First-principles data

Calculations on Fe2CoSn3 (Cmmm) with LDA yield a magnetization M of 0.39 Bohr magnetons per atom.

Calculations on Na2RuBr6 (R-3) with HISS yield a magnetization M of 0.22 Bohr magnetons per atom.

With PBEsol, we obtain for PbRuTeO<sub>6</sub> (P312) (+2% isotropic strain within the (0001) plane) a magnetization M of 0.22 Bohr magnetons per atom.

With r2SCAN, we obtain for Pt3Ni2In (P4/mmm) a magnetization M of 0.37 Bohr magnetons per atom.

Calculations on ScNb<sub>2</sub>Mn<sub>3</sub> (P4/mmm) (external pressure of 2 GPa) with LDA (remark: doubtful: the result may owe much to the strain of another method's geometry) yield a magnetization M of 0.20 Bohr magnetons per atom.

With r²SCAN+SOC, we obtain for FeV (Pm-3m) (-1% isotropic strain within the (001) plane) (remark: doubtful) a magnetization M of 0.39 Bohr magnetons per atom. Experiment gives unstrained FeV (CuZn type, Pm-3m) a saturation moment per atom of 0.49 μB (0 K, ordered state).

With LC-ωPBE, we obtain for CsLiMnTe<sub>2</sub> (I-4m2) (remark: not the ground state) a magnetization M of 1.00 Bohr magnetons per atom.

Calculations on GdGaO<sub>3</sub> (gadolinium orthogallate) (R3c) with r2SCAN yield a magnetization M of 1.40 Bohr magnetons per atom.

Calculations on PtCo<sub>4</sub>Pd (P2/m) (cell parameters taken from MnCo<sub>4</sub>Pd) with HSE06 (remark: doubtful: a control may not isolate what it is meant to, or may not be quite as described) yield a magnetization M of 1.48 Bohr magnetons per atom.

Calculations on YNiSb (P6<sub>3</sub>/mmc) (cell parameters taken from YNiAs) with mBEEF yield a magnetization M of 0.00 Bohr magnetons per atom.

With PBEsol+SOC, we obtain for RbCeS2 (R-3m) (+2.4% uniaxial strain along [1-100], other dimensions held) a magnetization M of 0.24 Bohr magnetons per atom.

Calculations on LiSrCuF6 (P312) (+0.75% uniaxial strain along [1-100]) with r²SCAN+D4 yield a magnetization M of 0.22 Bohr magnetons per atom.

Calculations on CdMoF<sub>6</sub> (R-3) (cell parameters taken from ZnMoF<sub>6</sub>) with BEEF-vdW yield a magnetization M of 0.25 Bohr magnetons per atom.

Calculations on V<sub>4</sub>Fe<sub>3</sub>Co<sub>3</sub>Al<sub>2</sub> (I4/mmm) with optPBE-vdW yield a magnetization M of 0.36 Bohr magnetons per atom.

Calculations on PbMnF<sub>6</sub> (R-3) with HSEsol yield a magnetization M of 0.38 Bohr magnetons per atom.

With r²SCAN+D3(BJ), we obtain for Ba<sub>2</sub>OsBiO<sub>6</sub> (R-3) (uniaxial [1-100] strain of -0.75%) (remark: not the ground state) a magnetization M of 0.30 Bohr magnetons per atom.